Simulation summary

compound; case; theory; remark; result
NH3/amorphous SiO2 adsorption system, dried surface with strained, exposed silicon and 1.4 free OH per nm²; associative (non-dissociative) adsorption at 0.69 nm⁻²; RPA@PBEsol//r2SCAN+rVV10; "the same calculation in CCSD(T)-corrected RPA+rSE missed its lab check; one small patch, and a learned potential made the glass; the surface is metastable, as it has a lower form"; energy of adsorption, negative when adsorption is favorable -1.48 eV
adsorbed AsH3 on a fluorinated α-Al2O3 (0001) surface carrying 15.3 bridging F atoms per nm²; associative (non-dissociative) adsorption at 0.73 nm⁻²; HSE06-D3//r2SCAN+rVV10; not checked against measurements; energy of adsorption, negative when adsorption is favorable -0.24 eV
H2O adsorbed on Mo(111); -; rev-vdW-DF2; this method missed its lab check; E_ad (negative = bound) -0.77 eV
SF4 adsorbed on amorphous HfO2 with 6.7 OH per nm²; coverage 0.84 per nm², intact; rev-vdW-DF2//r2SCAN+rVV10; "not checked against measurements; one small patch, and a learned potential made the glass"; energy of adsorption, negative when adsorption is favorable -0.80 eV
atomic N adsorbed on Si(100)-(2×1), with one NH2 and one H on each dimer, and every NH2 on the same side of the row; coverage 0.85 per nm²; r2SCAN+rVV10; "not checked against measurements; the gap nearly closes, so it's sensitive to the cell and method; a bond of the surface opens"; "energy of adsorption, negative when adsorption is favorable -5.00 eV; adsorption energy relative to ½ N2 -0.21 eV"
hydrogen adatom on the clean TiN (100) surface; areal density of adsorbates: 0.86 nm⁻²; RPA@PBEsol//r2SCAN+rVV10; not checked against measurements; energy of adsorption, negative when adsorption is favorable -2.05 eV
CF3 adsorbate on a hydroxylated monoclinic ZrO2(-111) surface with a bridging OH coverage of 4.5 per nm²; associative (non-dissociative) adsorption at 0.75 nm⁻²; rev-vdW-DF2//r2SCAN+rVV10; "not checked against measurements; the gap nearly closes, so it's sensitive to the cell and method; a bond of the surface opens"; energy of adsorption, negative when adsorption is favorable -1.14 eV
MoO2Cl2 adsorbed on bare amorphous InGaZnO4; coverage 0.86 per nm², intact; RPBE-D3//r2SCAN+rVV10; "not checked against measurements; partly dissociated, with a bond stretched by over 18%; one small patch, and a learned potential made the glass; at best metastable, as a reacted form is lower in r2SCAN+rVV10"; energy of adsorption, negative when adsorption is favorable -2.13 eV
SiH3I/δ-Ni2Si(100) (Ni-terminated, axes b < a < c); -; optB88-vdW//rev-vdW-DF2; the same calculation in rev-vdW-DF2 missed its lab check; "E_ad (negative = bound) -2.12 eV; formation energy (gas-phase references: SiH4, HI, H2) -2.78 eV"
2,2,6,6-tetramethyl-3,5-heptanedione (enol) adsorbed on β-Si3N4(0001) with 6.0 NH2 and 6.0 NH per nm²; associative (non-dissociative) adsorption at 0.67 nm⁻²; r2SCAN+rVV10; not checked against measurements; energy of adsorption, negative when adsorption is favorable -0.73 eV
Ru(acac)2(CO)2 adsorbed on Ru(0001) precovered with 12.6 Si per nm²; 1.59 nm² cell, acac: acetylacetonate; rev-vdW-DF2; "this method missed its lab check on clean surfaces; the surface itself rearranges; an adsorbed state may be short-lived; the layer has a lower arrangement that the search missed; the search may have missed a lower arrangement of the layer"; E_ad (negative = bound) -0.73 eV
H2O2 adsorbed on a bare InP(110) slab; associative (non-dissociative) adsorption at 0.68 nm⁻²; HSE06-D3//r2SCAN+rVV10; "the same calculation in r2SCAN+rVV10 missed its lab check; at best metastable, as a reacted form is lower in r2SCAN+rVV10"; energy of adsorption, negative when adsorption is favorable -0.90 eV
Ni(dmap)2 adsorbed on Ni/Si-terminated NiSi(111); dmap: 1-dimethylamino-2-propoxide; r2SCAN+rVV10//rev-vdW-DF2; "the same calculation in rev-vdW-DF2 missed its lab check; some starts fell apart, so it may be short-lived"; "E_ad (negative = bound) -3.01 eV; E_f [Ni(s)/CH4(g)/H2O(g)/NH3(g)/H2(g) references] 7.81 eV"
pyridine adsorbed on Ir(111), with a quarter layer of O in fcc hollows (2×2); associative (non-dissociative) adsorption at 0.98 nm⁻²; r2SCAN+rVV10; "not checked against measurements; at best metastable, as a reacted form is lower in r2SCAN+rVV10"; energy of adsorption, negative when adsorption is favorable -1.72 eV
SiH3F* on Si-terminated TiSi2(021) (C49 phase, cell with a < c < b); -; optB88-vdW//rev-vdW-DF2; the same calculation in rev-vdW-DF2 missed its lab check; "E_ad (negative = bound) -0.36 eV; formation energy (gas-phase references: HF, SiH4, H2) -1.52 eV"
SiMe3Cl adsorbed on hydroxylated wurtzite ZnO(0001), with 5.6 bridging OH per nm²; coverage 0.92 per nm², intact; RPBE-D3//r2SCAN+rVV10; "not checked against measurements; the slab has an unscreened polarization field; at best metastable, as a reacted form is lower in r2SCAN+rVV10"; energy of adsorption, negative when adsorption is favorable -0.72 eV